When an O vacancy with 2 N in place of 2 O beside it near the interface of amorphous HfO2 on amorphous SiO2 (d_int = 0.3 Å (in a-HfO2, from interface #1)) is calculated with HISS (remark: one site in one model; involves a charge at which two N have bonded as N2 or its anion; the defect moves or rebonds away from this site; an unsure charge correction; the same calculation in HSE06 missed its lab check), the +6/+5 CTL referenced to the VBM of amorphous HfO2 is 1.51 eV and the +5/+4 CTL referenced to the VBM of amorphous HfO2 is 2.27 eV.
When an O vacancy near the interface of amorphous HfO2 on amorphous Al2O3 (0.1 Å into the amorphous Al2O3 from interface 1, at a site bonded to 1 Al + 2 Hf) is calculated with TASK (remark: one site in one model; the defect moves or rebonds away from this site; a lower structure may be missing; the same calculation in HSE06 missed its lab check), the +2/-1 CTL referenced to the VBM of amorphous HfO2 is 4.59 eV.
When N on O's site near the interface of amorphous HfO2 on amorphous InGaZn4O7 (1.9 Å into the amorphous InGaZn4O7 from interface 2, at a site bonded to 1 Ga + 1 In + 2 Zn) is calculated with HSE06 (remark: one site in one model; a metastable level; the glass itself may hold the carrier; a nearby site is lower; a lower state of another sort isn't counted; includes a wider rearrangement of the stack; not converged with the cell's size; this method missed its lab check), the +4/+3 CTL referenced to the VBM of amorphous HfO2 is 1.86 eV and the E_CBM(a-HfO2) − ε(+4/+3) is 3.69 eV.